Calculated properties

When a free-standing (100) film of 8 cation layers cut from rock salt (Fm-3m) MgO (2×2 cell, with 1 H2O taken up on each face per 35 Å² cell) is calculated with r2SCAN+rVV10 (remark: not checked against measurements), the average bond length of 5-fold coordinated surface O is 2.10 angstrom, the mean net Bader charge of surface O coordinated to 5 metal atoms is -1.66 e, the average M–H2O bond length for surface H2O coordinated to 1 cation is 2.19 angstrom and the mean Bader charge qB of surface H2O ligands bound to 1 metal centre is -0.06 e.